Computed values

With r2SCAN, we obtain for the (101) surface of Nb4V2Si5 (space group Ibam) a work function φ of 4.1 eV.
With r2SCAN, we obtain for rhombohedral Ni2PtSi4(10-11) surface (space group #166) (no spin) a work function φ of 4.9 eV.
Calculations on the (100) surface of BiAuTe (space group C2/m) with r²SCAN+rVV10 yield a work function φ of 4.2 eV.
Calculations on trigonal Nb2C(0001) surface (space group #164) with r²SCAN+rVV10 yield a work function φ of 4.7 eV.
Calculations on the (102) surface of Zr3AsTe3 (space group P21/m) with PBEsol yield a work function φ of 4.6 eV.
With r2SCAN, we obtain for hexagonal Y3Tl(30-31) surface (space group #194) a work function φ of 3.3 eV.
With r2SCAN, we obtain for tetragonal Fe2NiB(001) surface (space group #82) a work function φ of 4.9 eV.
Calculations on trigonal Fe5Ge(0001) surface (space group #164) with r2SCAN yield a work function φ of 4.6 eV.
Calculations on orthorhombic Zr2Be3Si(111) surface (space group #69) with r2SCAN yield a work function φ of 4.2 eV.
With r2SCAN, we obtain for hexagonal LaIr(20-21) surface (space group #194) a work function φ of 2.7 eV.
Calculations on the (10-11) surface of ThSi2 (space group P6/mmm) with r2SCAN yield a work function φ of 3.8 eV.
With r²SCAN+rVV10, we obtain for the (110) surface of YNi2Ga (space group Pnma) (no spin) a work function φ of 4.1 eV.
Calculations on the (112) surface of Mo3Si4 (space group I4/mmm) with r2SCAN yield a work function φ of 4.1 eV.
Calculations on orthorhombic HfPtZn(021) surface (space group #63) with PBEsol yield a work function φ of 3.6 eV.
Calculations on the (11-23) surface of Fe6Ga (space group R-3m) with r2SCAN yield a work function φ of 4.3 eV.
Calculations on the (212) surface of TiZnGa2 (space group P4/mmm) with r²SCAN+rVV10 yield a work function φ of 4.3 eV.
With r2SCAN, we obtain for orthorhombic NbCoRu(121) surface (space group #74) a work function φ of 4.2 eV.
Calculations on tetragonal Hf2IrN2(001) surface (space group #139) with r2SCAN yield a work function φ of 2.1 eV.
With r2SCAN, we obtain for orthorhombic Nb5B6(111) surface (space group #65) a work function φ of 4.2 eV.
Calculations on tetragonal SnTe3(001) surface (space group #123) with r²SCAN+rVV10 yield a work function φ of 4.8 eV.
With r²SCAN+rVV10, we obtain for the (100) surface of GdSb (space group Fm-3m) a work function φ of 4.1 eV.
Calculations on base-centered orthorhombic (BCO) TiNi(111) surface (no spin) with r2SCAN yield a work function φ of 4.2 eV.
Calculations on L21 Zr2TiAl(331) surface with r2SCAN yield a work function φ of 3.6 eV.
Calculations on orthorhombic Y2Cu2Zn(112) surface (space group #71) with r2SCAN yield a work function φ of 3.5 eV.